Computed values

We ran PET-OMat-S (machine-learned potential) on NiFe₇ [Pmmm, No. 47] (+1% equibiaxial strain in (100)) and found that its volume is 11.6 Å³ per atom.
When Al₃Fe₂Mn [Cmmm, No. 65] (same cell size and shape as MnFe₂Ga₃) is calculated with PBEsol+DMFT, the largest lasting moment of a d shell in the paramagnet is 2.517 μB and the largest instantaneous moment of a d shell is 2.910 μB.
We ran DFT-PBEsol on NbTiCo10 [R-3] and found that its formation energy is -0.07 eV per atom.
We ran DFT (r2SCAN) on Al₂InYO₆ [Cm, No. 8] and found that its lowest optical phonon at the zone centre (negative if imaginary) is -60.47 cm⁻¹, its mean electronic relative permittivity is 3.698 and its long-wavelength refractive index (mean over directions) is 1.923.